We ran r2SCAN meta-GGA on ZrMn2Ge2 [I4/mmm] and found that its V/N is 15.7 Å^3/atom.

We ran r2SCAN meta-GGA on Li8N2Te [I4_1md] and found that its V/N is 11.9 Å^3/atom.

When BeScSi [P6_3/mmc] is calculated with r2SCAN meta-GGA, the V/N is 15.1 Å^3/atom.

We ran DFT (PBE) on LaPtP [P63/mmc] and found that its V/N is 21.4 Å^3/atom.